## Cu4SnGeTe6 (space group Cm), +1% uniaxial strain along [010]
DFT-PBEsol results
volume: 27 Å³ per atom

## rhombohedral SnBiSe$_3$ (space group R$\bar{3}$, #148), (0001) in-plane biaxial strain of +1.6%
vdW-DF2 results
volume: 34 Å³ per atom

## monoclinic NbSn$_2$Se$_2$S$_4$ (space group C2/m, #12), (001) in-plane biaxial strain of +1.5%
r2SCAN+D3(BJ) results
volume: 24 Å³ per atom

## monoclinic NiTlSe (space group C2/m, #12)
r2SCAN+rVV10 results
volume: 21 Å³ per atom

## trigonal Pb$_2$CdBr$_6$ (space group P$\bar{3}$1m, #162), -1% [11$\bar{2}$0] uniaxial strain
DFT (LDA) results
volume: 30 Å³ per atom

## triclinic C$_8$H$_6$N$_2$O$_2$Te$_4$ (space group P$\bar{1}$, #2)
r2SCAN+D3(BJ)-ATM results
volume: 15 Å³ per atom

## MgHg3STe3 (space group Amm2)
hybrid DFT (HSE06) results
volume: 32 Å³ per atom

## hexagonal Hf$_6$VSb$_2$ (space group P$\bar{6}$2m, #189)
MACE-MPA-0 (machine-learned potential) results
volume: 21 Å³ per atom

## Be2Mg3Se2Te3 (space group R3m), +1% biaxial strain in the (0001) plane
SCAN+rVV10 results
volume: 26 Å³ per atom

## triclinic InB$_4$AsPSb$_3$ (space group P1, #1)
DFT (r2SCAN) results
volume: 18 Å³ per atom

## Be2SnPbAs4 (space group I-4)
DFT-PBEsol results
volume: 22 Å³ per atom

## Mg2Cd2S2TeSe (space group P4/mmm)
r2SCAN+D3(BJ) results
volume: 22 Å³ per atom